Calculated properties

Formula, Symmetry, Case, Theory, Remark, Result
monoclinic calcium dihydrogen pyrophosphate, C2/c, -, r2SCAN+rVV10, -, K_0 53 GPa
MgZn2S3, Cmc21, -, B3LYP, -, theoretical min. direct gap 3.91 eV; volumetric mass density 3.22 g/cm3; E_hull (compound itself excluded from the hull) 8 meV/atom
chalcopyrite copper aluminium disulphide, -, -, HSEsol, -, formation enthalpy -1.00 eV/atom
tetragonal MgAl2SiN4, I-42m, temperature: 300, Boltzmann equation in the hybrid HSE06, -, "average lattice thermal conductivity at 300 K from the Boltzmann transport equation (HSE06) 121.50 W m-1 K-1; smallest eigenvalue of κ_lat (HSE06, phonon BTE, T = 300 K) 116.19 W m-1 K-1; ratio of κ_L along the most conductive direction to that along the least conductive at 300 K (Boltzmann transport, HSE06) 1.07; phonon ⟨Γ/ω⟩ at 300 K (HSE06, BTE) 0.23 %; relative coherence contribution to the lattice thermal conductivity at 300 K (BTE, HSE06) 0.15 %"
rhombohedral Zn4TeSe2S, R3m, (11-20) slab, r²SCAN, -, surface formation energy 0.31 J/m2
orthorhombic Sr2Zn3O5, Amm2, carriers: both, "HSE06 with spin-orbit coupling where it matters, at 300 K", -, conduction-band DOS effective mass from HSE06 0.35 m₀; density of states effective mass of holes calculated with the HSE06 hybrid functional 9.28 m₀
Ti11O14, C2/m, (10-1) surface, r²SCAN, -, workfunction 2.39 eV
cubic BiIrS, P213, -, "AMSET without the carriers' screening of phonons (r2SCAN's bands fitted to HSE06's, with spin-orbit coupling)", -, "μ_n at 600 K from AMSET 39 cm² V⁻¹ s⁻¹; n-type PF_max at 600 K calculated with AMSET 76.9 μW/(cm K²); Seebeck coefficient calculated with AMSET at 600 K and an electron concentration of 10¹⁹ cm⁻³ -488 μV/K; zT_max (n-type, 600 K, assumed κ_lat) 1.60; AMSET electron mobility along the second-best axis at 600 K 39 cm² V⁻¹ s⁻¹; 1/τ_POP (electrons, pure crystal, 600 K) 41.1 per ps"
hexagonal Ti4VGe3, P6322, -, r²SCAN, -, theoretical bandgap energy 0.00 eV
Sc3Rh4Zn, R-3m, -, r²SCAN, -, "minimum over directions of the phonon-limited resistivity ρ at 300 K (r2SCAN, with SOC correction if any) 6.57 μΩ-cm"
trigonal ScTe2, P-3m1, "temperature: 300, mass of: Sc, mass: 200.0", "Boltzmann equation in r2SCAN+rVV10, with Sc's mass set to 200", "without scattering by electrons; metallic, and in good metals electrons carry most of the heat; the lattice part leaves out scattering by electrons, so may be too high", "b-direction κ_ph at 300 K from the Peierls–Boltzmann equation at the r²SCAN level, with one element assigned a different atomic mass 4.42 W m-1 K-1; c-axis lattice thermal conductivity at 300 K from the Boltzmann transport equation in r2SCAN with the atomic mass of one element altered 1.15 W m-1 K-1"
orthorhombic V4C3, Cmmm, -, r²SCAN, -, volume 9.9 Å3/atom